First-principles data

When ordered Sb2Se0.5S2.5 (Cm, #8) is calculated with PET-OMAD-S (machine-learned potential) (remark: doubtful: it includes the strain energy of another functional's geometry), the energy relative to the composition-weighted average of Sb2S3 and Sb2Se3 in their R-3m forms is -1.189 meV per atom.